Simulation summary

At the DFT (r2SCAN) level, Y3Sn7 (Cmmm) shows a calculated VBM–CBM gap of 0.00 eV.